{"formula": "HfP2O7 (hafnium diphosphate)", "sg": "No. 4", "xc": "r²SCAN", "E_f [eV per atom]": -2.87}
{"formula": "GeWO4", "sg": "No. 33", "xc": "r2SCANh", "remark": "without LO-TO splitting", "highest optical phonon frequency at Γ [1/cm]": 1015}
{"formula": "TlScO3", "sg": "No. 161", "xc": "DD-r2SCANH with spin-orbit coupling", "Eg^dir − Eg (DD-r2SCANH) [eV]": 0.00}
{"formula": "Bi2Ti2O7 (bismuth pyrotitanate)", "sg": "No. 9", "xc": "r2SCANh", "theoretical smallest direct gap [eV]": 3.82, "theoretical E_gap with SO coupling [eV]": 3.43, "mass density [g/cc]": 7.30, "formation energy with respect to competing phases [meV/atom]": 19, "measured": "Bi2Ti2O7 (pyrochlore, Fd-3m): band gap 2.8 eV (approximate)"}
{"formula": "In3Br4", "sg": "Pm-3m", "xc": "r2SCAN+rVV10", "G [GPa]": 6, "Young's modulus [GPa]": 16}
{"formula": "(0001)-oriented TiMo2C2 surface", "sg": "No. 164", "xc": "r²SCAN", "work function [eV]": 4.71}
{"formula": "ZnBeSeS", "sg": "No. 160", "xc": "r2SCAN+rVV10", "mass density [g/cc]": 4.23, "formation energy with respect to competing phases [meV/atom]": 64, "E_coh [eV per atom]": 3.81}
{"formula": "ZnGeS2", "sg": "P3m1", "xc": "r2SCAN, static, by perturbation theory", "powder-averaged static SHG coefficient [pm/V]": 52.21, "largest zero-frequency second-harmonic coefficient d for co-polarized fields [pm/V]": 68.13}
{"formula": "Cd2AuInTe4", "sg": "No. 121", "xc": "r2SCAN+rVV10", "mass density [g/cc]": 6.45, "formation energy with respect to competing phases [meV/atom]": 37, "E_coh [eV per atom]": 2.74}
{"formula": "Y2BiTe2", "sg": "P4/nmm", "xc": "r2SCAN+rVV10", "bulk modulus B0 [GPa]": 52}
{"formula": "Sc2SnO4", "sg": "No. 62", "xc": "B3LYP", "volume [A^3/atom]": 13.2}
{"formula": "RhTe (rhodium monotelluride)", "sg": "No. 166", "xc": "r2SCAN, from the optical spectrum", "plasma frequency ωp of the free electrons [eV]": 4.64}
{"formula": "Ir6Sn5Bi", "sg": "P-62m", "case": "(11-21) surface", "xc": "r²SCAN", "E_surf [J m-2]": 1.54}
{"formula": "spinel manganese(II) chromite", "xc": "r2SCAN+U", "G [GPa]": 71, "Young's modulus [GPa]": 189}
{"formula": "AgPdCrO4", "sg": "No. 62", "xc": "r2SCAN+U", "volume [A^3/atom]": 10.8}
{"formula": "Fe7Ga5Al19", "sg": "Pm", "xc": "r²SCAN", "G [GPa]": 72, "Young's modulus [GPa]": 184}
{"formula": "LiMgAg6", "sg": "No. 225", "xc": "r²SCAN", "bulk modulus B0 [GPa]": 82}
{"formula": "Hf3ZrO8", "sg": "Pnnn", "xc": "r²SCAN", "volume [A^3/atom]": 11.1}
{"formula": "spinel magnesium gallium oxide", "sg": "No. 227", "xc": "r2SCAN, at 300 K with vibrations", "vibrationally corrected r²SCAN volume at room temperature [A^3/atom]": 10.47}
{"formula": "SiTe2", "sg": "P21/c", "xc": "G0W0@r2SCAN (with r2SCAN's spin-orbit coupling added)", "theoretical minimum direct band gap (G0W0+SOC) [eV]": 1.80, "theoretical difference between the direct and fundamental band gaps (G0W0+SOC) [eV]": 0.00}
{"formula": "CaGaN", "sg": "No. 129", "xc": "r²SCAN", "intrinsic resistivity at 300 K [μΩ cm]": 14.1}
{"formula": "AgCu2TaTe4", "sg": "No. 111", "case": "temperature: 600, bands: hse06, carriers: electrons, doping: 19", "xc": "phonons at Γ and the response to a field (r2SCAN)", "static relative permittivity supplied to AMSET": 8.1, "effective polar phonon frequency in energy units [meV]": 15}
{"formula": "Be2Si3CN4", "sg": "P-4m2", "xc": "HSE", "theoretical electronic band gap [eV]": 3.12}
{"formula": "tetragonal TlS", "sg": "I4/mcm", "xc": "r2SCAN+rVV10", "G [GPa]": 15, "Young's modulus [GPa]": 40}